Calculated properties

Task: estimate the r²SCAN+U+rVV10 result for AgFe2Cl7 (C2/c).
Answer: calculated minimum vertical gap between the valence and conduction bands 0.97 eV